- amorphous Al2O3 with 7.2 OH/nm², reaction O-H* + MoO2Cl2 → O-MoO2Cl* + HCl at a full inhibitor layer of CF3COOH (bound by CF3COOH + OH* → C2O2F3* + H2O; 3.6 per nm²), less one molecule per cell,, 1.11 nm² cell: r²SCAN+rVV10 (remark: one patch of a glass that a learned potential made; the slab has a lower form) q_Bader of the reacting H atom at the transition state 0.53 e, q_Bader of the reacting Mo atom at the transition state 2.61 e, q_Bader of the reacting Cl atom at the transition state -0.65 e
- reaction Ru(CH2CHCHCH2)(PhEt)(g) + 2 N2H4(g) → Ru(s) + PhEt(g) + 4 HCN(g) + 5 H2(g), PhEt: ethylbenzene: CCSD(T) with measured sublimation enthalpies enthalpy change of the reaction at 298 K 1.71 eV
- 4-atom ruthenium cluster on the (111) surface of rhodium, lowest heaped or upright form: PBEsol (remark: its magnetic state differs between methods) d_min(Ru-Ru) in the cluster 2.36 angstrom, shortest bond length to surface Rh 2.46 angstrom, net atomic charge summed over the cluster, Bader method 0.42 e, net spin magnetisation of the cluster by Hirshfeld partitioning 0.0 μB, adhesion energy relative to the free cluster frozen in its supported geometry (positive = bound) 11.07 eV
- wurtzite AlN (P63mc), Ge on Al's site, charge 0, spin 1/2, about Cs symmetry, nucleus: Al with 4 N at 1.89 to 1.90 Å, 5.22 Å from the atom with the most spin, mean of 2 alike: PBEsol on HSE06 geometries (remark: this charge is never the stable one) ²⁷Al nuclear quadrupole coupling constant (NQCC) 1.72 MHz, net unpaired spin inside the atomic Voronoi polyhedron 0.003 electrons
- non-crystalline In-Ga oxide of metal composition In:Ga = 3:1, In atom (bonded to 5 O at 2.08 to 2.24 Å), defect-free, quenched sample 3: r²SCAN with semicore states (remark: such values missed their lab check, which had only other elements; a learned potential made the glass) ¹¹⁵In C_Q -211 MHz
- clean TiN(100) surface, reaction CF3C2H4SH → C3H4F3S* + H* (by C-H scission, with the H going to the surface's N), 1.16 nm² cell: RPBE//r²SCAN+rVV10 (remark: r2SCAN+rVV10 missed its lab check on barriers) reaction barrier from the adsorbed state 1.23 eV, E_TS − E(separated reactants) 1.49 eV
- zinc-blende GaP (F-43m), In on Ga's site, neutral: r²SCAN + T-matrix and Boltzmann transport (remark: this method missed its lab check) phonon thermal conductivity at room temperature and a defect density of 1 × 10¹⁷ cm⁻³ 104 W/m-K, phonon heat conductivity for 1 × 10¹⁸ defects per cubic centimetre at room temperature 101 W/m-K, κ_lat(300 K) at a defect concentration of 1×10¹⁹ cm⁻³ 85.1 W/m-K, phonon thermal conductivity at room temperature and a defect density of 1 × 10²⁰ cm⁻³ 51.4 W/m-K, phonon thermal conductivity at room temperature and a defect density of 1 × 10²¹ cm⁻³ 25.0 W/m-K
- gas-phase metathesis of TaBr5 with SiH3N(CH3)2 to form Ta(N(CH3)2)Br4 and SiH3Br: ωB97M-V//ωB97X-D3(BJ) (remark: not checked against measurements) H(TS) − H(separated reactants) at 298 K on the singlet (S = 0) surface 13.6 kJ/mol
- gas-phase reaction Co(CO)2(NO)(PMe3) → Co(CO)2(NO) + PMe3: a collision-limit estimate on ωB97M(2)//PBE0-D3(BJ) (remark: not checked against measurements; the functionals disagree widely; far from the other functionals) upper bound on log10(k∞/s⁻¹) at 200 °C -13.7, upper bound on log10(k∞/s⁻¹) at 300 °C -7.9, upper bound on log10(k∞/s⁻¹) at 400 °C -3.8
- glassy In2O3, O atom (bonded to 3 In; 1.99 Å from the defect) at interstitial H (charge +1; as a hydroxyl; nearest metals In at 2.7 Å, In at 2.8 Å, In at 3.1 Å, In at 3.2 Å and In at 3.2 Å): r2SCAN (remark: such values missed their lab check; a learned potential made the glass; includes a lasting rearrangement of the glass) C_Q(¹⁷O) 3.51 MHz, quadrupolar asymmetry parameter η_Q 0.28
- amorphous SiO2 with an OH coverage of 4.1 nm⁻², etch step (*O)SiF3 + HCl(g) → *OH + SiClF3(g) (HCl breaking the last Si-O back bond; once the site has reacted with 2 HF), at a site where one Si atom starts bonded to F at 1.57, F at 1.57, F at 1.57, O at 1.59 Å, 1.45 nm² cell: r²SCAN+rVV10 (remark: one patch of a glass that a learned potential made; one site of one small amorphous model; the surface is metastable, as it has a lower form) ZPE(TS) − ZPE(adsorbed state) 0.01 eV, zero-point energy correction to the transition-state energy, relative to the separated reactants 0.06 eV, zero-point correction to the adsorption energy before reaction 0.05 eV, change in zero-point energy from the separated reactants to the separated products 0.09 eV
- gaseous LaH3, name: lanthanum trihydride: ωB97M-V//ωB97X-D3(BJ) ΔE for cation relaxation from the neutral equilibrium structure to a rearranged structure -2.65 eV, change in anion energy upon geometry optimization from the neutral structure -0.04 eV
- zinc-blende AlP (F-43m), H on P's site, neutral, H relaxed off the site, like an interstitial beside a vacancy, 1e20 defects/cm³: HSE06 (partly with r²SCAN force constants) + T-matrix and Boltzmann transport (remark: the same calculation in r2SCAN missed its lab check) average phonon-defect scattering rate at 1 THz due to force-constant changes only 0.52 ns⁻¹, average phonon-defect scattering rate at 1.5 THz due to force-constant changes only 4.2 ns⁻¹, average phonon-defect scattering rate at 2 THz due to force-constant changes only 39 ns⁻¹, average phonon-defect scattering rate at 3 THz due to force-constant changes only 160 ns⁻¹, average phonon-defect scattering rate at 4 THz due to force-constant changes only 100 ns⁻¹, average phonon-defect scattering rate at 6 THz due to force-constant changes only 99 ns⁻¹
- an isolated pair of neutral F and Re atoms, lowest electronic state found, relative to the separate atoms: scalar-relativistic Hartree-Fock (remark: not checked against measurements; lacks spin-orbit coupling, which matters here) interaction energy at a separation of 1.4 Å 5.926 eV, interaction energy at a separation of 1.5 Å 1.970 eV, interaction energy at a separation of 1.6 Å -0.263 eV
- gas-phase oxidative addition Ru(chd)(CO)2 + SiH2Cl2 → Ru(SiH2Cl)(chd)Cl(CO)2, chd: 1,3-cyclohexadiene: ωB97M-V//ωB97X-D3(BJ) (remark: this method missed its lab check on transition metals' reaction enthalpies) enthalpy change of the reaction at 298 K -62.3 kJ/mol, Gibbs free energy of reaction at 100 °C and 1 bar 3.5 kJ/mol, Gibbs free energy of reaction at 200 °C and 1 bar 21.5 kJ/mol, Gibbs free energy of reaction at 300 °C and 1 bar 39.3 kJ/mol, Gibbs free energy of reaction at 400 °C and 1 bar 57.0 kJ/mol
- hydroxylated monoclinic ZrO2(-111), with 4.5 bridging OH per nm², after replacing 3.0 OH per nm² by Cl, 1.33 nm² cell: r²SCAN+rVV10 N_broken (back bonds, per cell) 0.0
- PdLiH (P4/mmm), r2SCAN structure: r²SCAN+SOC + Boltzmann transport with a constant mean free path (remark: the same calculation in r2SCAN missed its lab check) apparent carrier concentration from the magnitude of the mean Hall coefficient at 295 K 6.48 ×10²² cm⁻³, Hall mobility at 295 K normalized to a 1 nm mean free path 0.652 cm²/(V s)
- the gas-phase reaction GeEt4 → GeHEt3 + C2H4: PBE0-D3(BJ) (remark: not checked against measurements) one-step activation enthalpy at 298 K 363.1 kJ/mol, entropy change from reactants to transition state at 298 K and 1 bar, one step 6 J/(mol K)
- Nb (Im-3m), free-standing (110) nanofilm (thickness 0.7 nm), 3 atomic layers, 300 K, current along [001]: PBEsol + non-self-consistent spin-orbit coupling on rescaled r²SCAN geometries (remark: not checked against measurements) ballistic conductance per unit width G/W 16.0 G₀/nm, conductance per unit cross-section in the ballistic limit 1.78 ×10¹⁵ S/m², conductance per unit cross section relative to bulk in the ballistic limit 0.900, σ/σ_bulk (same constant τ) 0.872
- amorphous phase of In-Ga-Zn-O with 3:1:1 cation stoichiometry, O atom (bonded to 1 In and 2 Ga; 3.90 Å from the defect) at an O vacancy (charge 0; the missing O was bonded to 2 In and 1 Zn; nearest metals In at 1.7 Å, Zn at 1.8 Å, In at 1.9 Å, In at 3.3 Å and Zn at 3.3 Å): HSE06 on r²SCAN geometries (remark: such values missed their lab check; a learned potential made the glass; it may ionize in a larger cell; includes a lasting rearrangement of the glass) C_Q(¹⁷O) 3.53 MHz
- gaseous RhCp(C2H4)2⁻, doublet, anion of: (cyclopentadienyl)bis(ethylene)rhodium: ωB97X-D3(BJ) (remark: the ion is at best metastable) Hirshfeld partial charge on rhodium 0.32 e, cyclopentadienyl Hirshfeld charge q(Cp) -0.58 e, Hirshfeld charge on each ethylene ligand -0.36 e, net Hirshfeld spin population at the Rh site 0.66, Hirshfeld spin density on the cyclopentadienyl ligand 0.18, Hirshfeld spin population on each ethylene ligand 0.08
- TaCl5* + AlI3* → AlClI3* + TaCl4* step on the (110) surface of Al3Ta with Al termination: optB88-vdW//rev-vdW-DF2 (remark: the same calculation in rev-vdW-DF2 missed its lab check; the path may rise further; a much lower path may exist; only an estimate, as no saddle converged; further bonds break past the saddle) activation barrier from reactants adsorbed at infinite separation 1.30 eV
- TiAl3 (I4/mmm), W_Al, the 2b Al site, D022 structure: PBEsol + defect scattering theory (remark: not checked against measurements) isotropic average of the dilute-limit defect resistivity per at.% 15.4 μΩ cm per at.%
- a-InGaZnO4 cooled at a rate of 3 × 10¹² K/s, O atom (bonded to 2 In and 1 Zn; 3.75 Å from the defect) at interstitial H (charge -1; as H on metal; nearest metals Zn at 1.8 Å, Zn at 2.0 Å, Ga at 2.0 Å, Ga at 2.8 Å and Zn at 3.1 Å): HSE06 on r²SCAN geometries (remark: such values missed their lab check; a learned potential made the glass; usually not the lowest form at this charge) C_Q(¹⁷O) 5.45 MHz